Simulation summary

At the r2SCAN level, Sr2NiSbO6 (I4/m, tetragonal) shows an E_form of -2.16 eV atom⁻¹.
According to r²SCAN+rVV10, KZn3Sb2As (P4/nmm, tetragonal) has an E_form of -0.25 eV atom⁻¹.
According to HSE06, La2PdPtBi2 (P3m1) has an E_form of -1.16 eV atom⁻¹.
According to PBE, HoMo2Ru4Ge2 (P4/mmm, tetragonal) has an E_form of -0.31 eV atom⁻¹.
At the r2SCAN level, BiHgS2Br (C2/m, monoclinic) shows an E_form of -0.44 eV atom⁻¹.
At the r2SCAN level, Na6Fe4O9 (C2, monoclinic) shows an E_form of -1.73 eV atom⁻¹.
At the r2SCAN level, D03 PrMg3 shows an E_form of -0.15 eV atom⁻¹. When it is measured, the formation enthalpy is -46.7 kJ/mol.
According to r2SCAN, Li8SnSi (I41/a, tetragonal) has an E_form of -0.30 eV atom⁻¹.